{"compound": "FeZnTe2", "space_group": "P-4m2", "system": "+1.2% uniaxial strain parallel to [110]", "method": "rev-vdW-DF2", "largest atomic spin magnetic moment [μ_B]": 2.704, "strain energy per atom [meV/atom]": 0.213, "uniaxial tensile stress (negative in compression) [GPa]": 0.264}
{"compound": "AuCuHg2Si2", "space_group": "F222", "system": "under 10 GPa", "method": "DFT (PBE)", "density of states N(E) averaged over approximately E_F ± 0.2 eV [states/eV per atom]": 0.340}
{"compound": "Ir3Te5Se", "space_group": "Cm", "system": "biaxial ε_∥ = -1.6%, (010) plane", "method": "PET-MAD-S 1.6 (machine-learned potential)", "strain energy per atom [meV/atom]": 6.911, "average of the two in-plane principal stresses (tension taken as positive) [GPa]": -2.989}
{"compound": "BiWVO6", "space_group": "C2/m", "method": "PBE+U", "V/N [Å³ per atom]": 13.7}
{"compound": "TiPt2S2Se4", "system": "2D slab, uniaxial strain of -2% parallel to the shortest primitive vector", "method": "SCAN", "hole effective mass m_h* harmonically averaged over directions [m0]": 0.297}
{"compound": "La2NP", "space_group": "R-3m", "system": "-1% biaxial strain in the (0001) plane", "method": "PET-OMAD-S (machine-learned potential)", "remark": "without LO-TO splitting", "maximum zone-center phonon frequency (no LO-TO splitting) [cm⁻¹]": 400}
{"compound": "BaPbZr2O6", "space_group": "Pmm2", "system": "-2.4% uniaxial strain along [100]", "method": "DFT (LDA)", "remark": "doubtful", "hole effective mass m_h* harmonically averaged over directions [m0]": 1.401}
{"compound": "SnGe2Se3", "space_group": "I4/mmm", "method": "DFT (PBEsol)", "V/N [Å³ per atom]": 23.2}
{"compound": "ScAu2FeO4", "space_group": "C2/m", "system": "under biaxial strain of +1% in the (001) plane, other dimensions fixed", "method": "DFT (r2SCAN)", "net magnetization [μB/atom]": 0.00}
{"compound": "FeB-type hafnium monosilicide", "system": "biaxial ε_∥ = -1.2%, (100) plane", "method": "DFT (PBEsol)", "density of states N(E) averaged over approximately E_F ± 0.2 eV [states/eV per atom]": 0.222, "strain energy per atom [meV/atom]": 4.765, "average of the two in-plane principal stresses (tension taken as positive) [GPa]": -3.648}
{"compound": "Hf5WCN5", "space_group": "P3m1", "system": "under 8 GPa", "method": "DFT (PBE)", "density of states N(E) averaged over approximately E_F ± 0.4 eV [states/eV per atom]": 0.334}
{"compound": "CoCrS2Br2", "system": "2D slab", "method": "DFT (PBE)", "remark": "doubtful", "density of states N(E) averaged over approximately E_F ± 0.2 eV [states/eV per atom]": 0.203, "spin polarization near E_F [%]": 42.66}
{"compound": "cadmium tin diarsenide", "space_group": "P-4m2", "method": "revTPSS", "relative energy E_rel (reference: I-42d structure) [meV/atom]": 25.05}
{"compound": "CaMg", "space_group": "Pm-3m", "method": "DFT (PBEsol)", "ρ [g/cm3]": 1.766, "mean distance to the closest neighbouring atom [Å]": 3.400, "length of lattice vector a [Å]": 3.926, "average distance from the Mg site to its 10 nearest neighbors [Å]": 3.505}
{"compound": "CdSnS3", "system": "sheet, +0.75% biaxial strain in its plane", "method": "DFT (PBEsol)", "density of states N(E) averaged over approximately E_F ± 0.2 eV [states/eV per atom]": 0.321}
{"compound": "Pb3SnS4", "space_group": "P4mm", "method": "GLLB-SC", "calculated smallest valence-to-conduction band gap at the same k-point [eV]": 1.506}
{"compound": "LuZn3PAs2", "space_group": "P-6m2", "system": "-0.5% uniaxial strain parallel to [0001]", "method": "DFT (LDA)", "remark": "doubtful", "hole effective mass m_h* harmonically averaged over directions [m0]": 0.242}
{"compound": "HfTa2C3", "space_group": "C2/m", "method": "DFT (LDA)", "remark": "doubtful: it includes the strain energy of another functional's geometry", "heat of formation [eV atom⁻¹]": -0.81}
{"compound": "Pb2ZnF6", "space_group": "Immm", "method": "HSE06@PBE", "calculated smallest valence-to-conduction band gap at the same k-point [eV]": 5.469}
{"compound": "NaIn", "space_group": "C2/m", "method": "DFT (LDA)", "density of states N(E) averaged over approximately E_F ± 0.2 eV [states/eV per atom]": 0.450}
{"compound": "Sn4C3Ge", "space_group": "P3m1", "system": "biaxial ε_∥ = -3.6%, (11-20) plane", "method": "revPBE", "density of states N(E) averaged over approximately E_F ± 0.2 eV [states/eV per atom]": 0.167}
{"compound": "Zr2AlN MAX phase", "system": "under biaxial strain of +2% in the (0001) plane, other dimensions fixed", "method": "DFT (PBE)", "mean distance to the closest neighbouring atom [Å]": 2.477, "shortest N–neighbor distance in the first coordination shell [Å]": 2.295, "longest N bond length in the first coordination shell [Å]": 2.295}
{"compound": "elemental silicon-XII", "method": "DFT (LDA)", "lowest zone-center optical phonon frequency (negative if imaginary) [cm⁻¹]": 123.1}
{"compound": "In3GaAl2N6", "space_group": "P3m1", "method": "DFT (PBEsol)", "length of lattice vector a [Å]": 3.324, "c [Å]": 16.39, "ρ [g/cm3]": 5.845, "mean distance to the closest neighbouring atom [Å]": 1.977, "shortest Ga–neighbor distance in the first coordination shell [Å]": 1.922, "longest Ga bond length in the first coordination shell [Å]": 2.012}